Calculated properties

crystal & space group & method & remark & formation enthalpy [eV/atom] \\
\hline
Ge$_{13}$Sn$_3$ & R3m, rhombohedral & PET-MAD-S 1.6 (machine-learned potential) & - & 0.0 \\
Fe$_{10}$CoPt & P-1, triclinic & DFT (LDA) & doubtful: it includes the strain energy of another functional's geometry & 0.1 \\
HgPbSe$_2$ & P-4m2, tetragonal & DFT (LDA) & - & -0.2 \\
Lu$_3$CuO$_6$ & P-1, triclinic & r²SCAN+D3(BJ) & doubtful: it includes the strain energy of another functional's geometry & -3.1 \\
MgZn2Te3 & I-4m2 & DFT-PBEsol & - & -0.5 \\
YC$_{12}$ & Fm-3m, cubic & SCAN & doubtful: it includes the strain energy of another functional's geometry & 2.0 \\
V5Te2 & I4/mmm & r²SCAN+D3(BJ) & - & -0.1 \\
C$_2$F$_6$O & P2$_1$/m, monoclinic & r²SCAN+D3(BJ) & doubtful: it includes the strain energy of another functional's geometry & -1.3 \\
Nb$_2$W$_4$Mo$_3$ & P-3m1, trigonal & DFT-r2SCAN & - & 0.0 \\
AlSiSb & P-3m1, trigonal & DFT-r2SCAN & - & 0.0 \\
Hf3TiRh4As4 & Pm & optB88-vdW & doubtful: it includes the strain energy of another functional's geometry & -0.9 \\
Mo7Ni & P2/m & DFT-r2SCAN & doubtful: it includes the strain energy of another functional's geometry & 0.1 \\